Computed values

TaRu2Zn intermetallic (Fm-3m) was studied in r2SCAN, where its net magnetic moment equals 0.0 μB per atom.
Tl2Ge2O7 (Fd-3m) was studied in r2SCAN, where its net magnetic moment equals 0.0 μB per atom.
Within r2SCAN, Ta2N3Cl (Fmmm) is found to have a net magnetic moment of 0.0 μB per atom.
Y5C2Te3 (P6_3/mmc) was studied in r2SCAN+rVV10, where its net magnetic moment equals 0.0 μB per atom.
PaAl3 intermetallic (P6_3/mmc) was studied in PBEsol, where its net magnetic moment equals 0.0 μB per atom.
Within r2SCAN, TiWB3 (Cmcm) is found to have a net magnetic moment of 0.0 μB per atom.
Ta2NiRu intermetallic (Fm-3m) was studied in r2SCAN, where its net magnetic moment equals 0.0 μB per atom.
ilmenite-type calcium metaplumbate was studied in r2SCAN, where its net magnetic moment equals 0.0 μB per atom.
Within r2SCAN, Sr3Mo4O12 (strontium molybdenum oxide) (Im-3m) is found to have a net magnetic moment of 0.0 μB per atom.
Within r2SCAN, SrGaGeN3 (P2_1) is found to have a net magnetic moment of 0.0 μB per atom.
Within r2SCAN, lead metaantimonate (P-31m) is found to have a net magnetic moment of 0.0 μB per atom.
As measured, Co0.5Ni0.5 (alloy, fcc, Fm-3m) has a saturation moment per atom of 1.173 μB (298 K). Within PBEsol, CoNi intermetallic (Pmma) is found to have a net magnetic moment of 1.2 μB per atom.
PbGeO4 (Pbcn) was studied in r2SCAN, where its net magnetic moment equals 0.0 μB per atom.
CsScHf3Zr8N16 (R3m) was studied in r2SCAN, where its net magnetic moment equals 0.0 μB per atom.
Within r2SCAN, La4Au2O9 (lanthanum gold oxide) (P-42_1c) is found to have a net magnetic moment of 0.0 μB per atom.
HfTa3Ni2 intermetallic (P6/mmm) was studied in r2SCAN, where its net magnetic moment equals 0.0 μB per atom.
Within r2SCAN, Hf2NiRu intermetallic (Fm-3m) is found to have a net magnetic moment of 0.0 μB per atom.
Li7CuTe2O10 (P-1) was studied in r2SCAN, where its net magnetic moment equals 0.0 μB per atom.
Within r2SCAN, Mn5FeCo2Ni4 intermetallic (P4/mmm) is found to have a net magnetic moment of 2.3 μB per atom.
V2ReC (P63/mmc) was studied in r2SCAN, where its net magnetic moment equals 0.0 μB per atom.
V3Cr intermetallic (R-3m) was studied in r2SCAN, where its net magnetic moment equals 0.0 μB per atom.
Within r2SCAN, Mn3Fe2CoNi3 intermetallic (P4mm) is found to have a net magnetic moment of 2.4 μB per atom.
TaNiAl intermetallic (Cmcm) was studied in r2SCAN, where its net magnetic moment equals 0.2 μB per atom.
V2SiO4 (Fd-3m) was studied in r2SCAN, where its net magnetic moment equals 0.0 μB per atom.